DFT results

| Formula | Space group | System | Theory | Remark | Result |
|---|---|---|---|---|---|
| Hg3S2Se | Imm2 | on the lattice of Cd3S2Se | Stillinger-Weber (force field) | - | G<sub>VRH</sub> 22.29 GPa; Hill Young's modulus E<sub>H</sub> 60.00 GPa; isotropic Poisson ratio (VRH) 0.346; isotropic aggregate V<sub>P</sub> 3.437 km/s; transverse acoustic velocity v<sub>T</sub> in polycrystalline form 1.669 km/s; Debye temperature Θ<sub>D</sub> from the average sound velocity 189.1 K |
| MoReO<sub>6</sub> | No. 11 | - | rVV10 | - | calculated density 6.236 g cm⁻³; mean distance to the closest neighbouring atom 1.811 angstrom; cell parameter a 3.794 angstrom; b lattice parameter 3.770 angstrom; c-axis length 14.08 angstrom; angle between the a and c axes of the conventional cell 90.24 ° |
| GeBi<sub>2</sub>Sb<sub>2</sub>I<sub>2</sub> | No. 166 | -2.4% (0001) biaxial strain, out-of-plane dimension fixed | rev-vdW-DF2 | - | mean distance to the closest neighbouring atom 3.068 angstrom; shortest center-to-vertex distance in the Ge coordination polyhedron 2.946 angstrom; longest center-to-vertex distance in the Ge coordination polyhedron 2.946 angstrom |
| Al<sub>3</sub>ScN<sub>4</sub> | No. 8 | +2% (100) biaxial strain | PET-OMat-S (machine-learned potential) | - | mean atomic volume 11.8 Å^3/atom |
| PZT 50/50 (Pb<sub>2</sub>ZrTiO<sub>6</sub>) | No. 123 | at 2.5 GPa | r2SCAN+rVV10 | - | direction-averaged hole mass m<sub>h</sub> (harmonic mean) 0.454 m0 |
| Ga<sub>3</sub>InAs<sub>4</sub> | No. 8 | Cm-ordered, unlike-pair fraction 46% | PBE+D4 | doubtful: it includes the strain energy of another functional's geometry | enthalpy of formation -0.24 eV atom⁻¹ |
| Au<sub>4</sub>BaP<sub>2</sub> | No. 166 | - | RPBE+D3 | - | density of electronic states g(E) within roughly 0.2 eV on either side of the Fermi level 0.218 states/eV per atom |
| Co<sub>3</sub>PtPd<sub>2</sub>O<sub>6</sub> | No. 12 | at 5 GPa | PBE | - | cell parameter a 11.97 angstrom; b lattice parameter 2.830 angstrom; c-axis length 8.828 angstrom; calculated density 9.154 g cm⁻³; mean distance to the closest neighbouring atom 1.923 angstrom; shortest center-to-vertex distance in the Pt coordination polyhedron 1.992 angstrom |